Calculated properties

At the r2SCAN+U level, AlV(BO3)2 (space group R-3) shows a G-modulus of 123 GPa and a Young's modulus (Y) of 310 GPa. According to DFT (r2SCAN), Fe4CuAl5 (space group P4/m) has a G-modulus of 82 GPa and a Young's modulus (Y) of 205 GPa. According to DFT (r2SCAN), Ni6AlSi (space group P4/mmm) has a G-modulus of 113 GPa and a Young's modulus (Y) of 290 GPa. According to r2SCAN+U+rVV10, Rb4MnCl6 (space group R-3c) has a G-modulus of 12 GPa and a Young's modulus (Y) of 29 GPa. At the r2SCAN+U level, Cu2O(SO4) (space group C2/m) shows a G-modulus of 23 GPa and a Young's modulus (Y) of 62 GPa. According to DFT (r2SCAN), PdPt7 (space group Fm-3m) (spin-restricted) has a G-modulus of 56.3 GPa and a Young's modulus (Y) of 158 GPa. According to r2SCAN+rVV10, Y8CoPd7Sb8 (space group F-43m) has a G-modulus of 48 GPa and a Young's modulus (Y) of 125 GPa. At the DFT (r2SCAN) level, La2Be2GeAs (space group P63mc) shows a G-modulus of 71 GPa and a Young's modulus (Y) of 167 GPa. According to DFT (r2SCAN), YAgO2 (space group P63/mmc) has a G-modulus of 31 GPa and a Young's modulus (Y) of 84 GPa. According to DFT (r2SCAN), Zr2Ta8Mn9 (space group I4/mmm) has a G-modulus of 99 GPa and a Young's modulus (Y) of 252 GPa. At the DFT (r2SCAN) level, Ca4VO5 (space group C2/m) shows a G-modulus of 86 GPa and a Young's modulus (Y) of 210 GPa. At the DFT (r2SCAN) level, Fe2B3 (space group Cmcm) shows a G-modulus of 127 GPa and a Young's modulus (Y) of 319 GPa. At the DFT (r2SCAN) level, Na3Ba3GaAs4 (space group P63mc) shows a G-modulus of 19 GPa and a Young's modulus (Y) of 48 GPa. According to DFT (r2SCAN), AcMn2P2 (space group I4/mmm) has a G-modulus of 43 GPa and a Young's modulus (Y) of 109 GPa. At the r2SCAN+rVV10 level, MnTa9Nb2S6 (space group Pma2) shows a G-modulus of 72 GPa and a Young's modulus (Y) of 186 GPa. According to DFT (r2SCAN), WFeSi (space group Pnma) has a G-modulus of 105.1 GPa and a Young's modulus (Y) of 274 GPa. According to DFT (r2SCAN), FeCo2Zn (space group Fm-3m) has a G-modulus of 70 GPa and a Young's modulus (Y) of 185 GPa. According to r2SCAN+rVV10, Nb2Fe3Zn (space group P63/mmc) has a G-modulus of 79 GPa and a Young's modulus (Y) of 206 GPa. At the r2SCAN+U level, Cu2OsTaO6 (space group R-3) shows a G-modulus of 82 GPa and a Young's modulus (Y) of 221 GPa. At the DFT (r2SCAN) level, KSr9Ti6V4N20 (space group P1) shows a G-modulus of 52 GPa and a Young's modulus (Y) of 137 GPa. According to DFT (r2SCAN), Ta7Re3Au (space group I4mm) has a G-modulus of 98 GPa and a Young's modulus (Y) of 259 GPa. At the r2SCAN+U level, CuZnO2 (space group Pna21) shows a G-modulus of 37 GPa and a Young's modulus (Y) of 100 GPa. At the DFT (PBEsol) level, BaSc2O4 (space group Fd-3m) shows a G-modulus of 32 GPa and a Young's modulus (Y) of 89 GPa. According to r2SCAN+rVV10, NiSO3·5H2O (space group P1) has a G-modulus of 20 GPa and a Young's modulus (Y) of 51 GPa.